{"formula": "ferroelectric Pca2_1 Hf0.5Zr0.5O2(001) film sandwiched between Mo(110) electrodes under short-circuit conditions", "case": "8 cation planes thick, ordered alloy, bcc Mo strained to fit the film, abrupt single-domain model, polarization counted from cubic fluorite, with Zr in place of all the outermost cations at its top interface, polarized toward the top interface, at the interface that the polarization points away from", "xc": "r²SCAN+rVV10", "remark": "not checked against measurements", "areal density of contacts from the film's O to the electrode's Mo [per nm²]": 18.9, "shortest length of contacts from the film's O to the electrode's Mo [Å]": 2.06, "mean length of contacts from the film's O to the electrode's Mo [Å]": 2.18, "areal density of contacts from the film's Hf to the electrode's Mo [per nm²]": 12.6, "shortest length of contacts from the film's Hf to the electrode's Mo [Å]": 2.95, "mean length of contacts from the film's Hf to the electrode's Mo [Å]": 3.43}